Computed values

PBE run on Cd7S3Se2Te2 [Imm2] finished: mean electron effective mass = 0.07 electron masses
PBEsol run on Ba2LaSbO6 [R-3] finished: mean electron effective mass = 0.64 electron masses
mBJ run on CaAl2HfO6 [P4/mmm], 6 GPa finished: mean electron effective mass = 0.71 electron masses
revTPSS run on ordered Hf0.25Zr0.75O2 [Pm] (remark: doubtful) finished: mean electron effective mass = 1.88 electron masses
PBEsol run on HfZrTi2S8 [Pm], -3.6% biaxial strain in the (001) plane (remark: doubtful: the gap is so narrow that the bands may be inverted) finished: mean electron effective mass = 1.96 electron masses
revTPSS run on LaHfNO2 [Pmma], 6 GPa finished: mean electron effective mass = 0.48 electron masses
LDA run on PbCdSn2S4 [C2/m], (100) plane strained biaxially by -1.5% (remark: doubtful: the gap is so narrow that the bands may be inverted) finished: mean electron effective mass = 0.23 electron masses
LDA run on beta-GeBr4, 3 GPa (remark: doubtful) finished: mean electron effective mass = 0.80 electron masses
LDA run on WMoS2Se2 [P-6m2] finished: mean electron effective mass = 0.48 electron masses
PBEsol run on CsNaMnH6 [F-43m] finished: mean electron effective mass = 2.67 electron masses
PBEsol run on SnSi2O6 [C2], (001) plane strained biaxially by -2.4% finished: mean electron effective mass = 0.54 electron masses
PBE+D3 run on ordered Ga0.8Al0.2As [Imm2], -1.5% [100] uniaxial strain finished: mean electron effective mass = 0.04 electron masses
LDA run on GeSnO4 [Pmn21] finished: mean electron effective mass = 0.17 electron masses
PBEsol run on Zr2TiSiO8 [Cmmm] finished: mean electron effective mass = 1.40 electron masses
revPBE run on Sn2CO6 [C222] finished: mean electron effective mass = 0.41 electron masses
r2SCAN run on NaLaTi2O6 [Pmm2] (remark: doubtful) finished: mean electron effective mass = 0.64 electron masses
PBE run on Sn2GeSiO8 [P2/m], (001) plane strained biaxially by +1.5% finished: mean electron effective mass = 0.20 electron masses
PBE+U run on NaBiHf2O6 [P4/mmm] finished: mean electron effective mass = 0.42 electron masses
PBEsol run on La2S2Te [I4/mmm], 6 GPa (remark: doubtful) finished: mean electron effective mass = 0.41 electron masses
r2SCAN run on Ga3AlP3As [Cm] (remark: doubtful) finished: mean electron effective mass = 0.15 electron masses
PBEsol run on marcasite FeS2 [Pnnm], +2% biaxial strain in the (001) plane, other dimensions held finished: mean electron effective mass = 1.49 electron masses
PBEsol run on ordered Ge0.25Si0.75O2 [C2/m] finished: mean electron effective mass = 0.44 electron masses
AM05 run on ScGaAl2N4 [P4/mmm] finished: mean electron effective mass = 0.21 electron masses
PBE run on SrPbTi2O6 [P4/mmm] (remark: doubtful) finished: mean electron effective mass = 0.65 electron masses
rSCAN run on InSe, freestanding sheet, in-plane strain: +2.4%, biaxial finished: mean electron effective mass = 0.18 electron masses
PBEsol run on KLaTi2O6 [Pmm2] (remark: doubtful) finished: mean electron effective mass = 0.60 electron masses
PBE+D3(BJ) run on W2MoS4Se2 [P3m1], +1% [0001] uniaxial strain (remark: doubtful) finished: mean electron effective mass = 0.56 electron masses
revPBE+D3(BJ) run on MgGeO3 [C2/m], (001) plane strained biaxially by +2% finished: mean electron effective mass = 0.36 electron masses
PBE run on Pb2ZrHfO6 [Pmm2], +1.6% uniaxial strain along [001] finished: mean electron effective mass = 0.34 electron masses
r2SCAN run on InGaAl2N4 [P-6m2], at 4 GPa finished: mean electron effective mass = 0.20 electron masses
AM05 run on Ag3AsO3 [R3c], (0001) plane strained biaxially by +2% finished: mean electron effective mass = 1.46 electron masses
PBEsol run on MgCdSn2O6 [R3], (10-10) plane strained biaxially by +1.5% finished: mean electron effective mass = 0.22 electron masses